formula & space group & case & method & calculated VBM–CBM gap [eV] & experimental value \\
\hline
BiSc6InN8 & C2/m & - & DFT-LDA & 0.00 & - \\
Ag$_{2}$S & Cmcm, no. 63 & initial space group P21/c & HSE & 2.26 & Ag2S (α, monoclinic): band gap = 1.0 eV (298 K, approximate) \\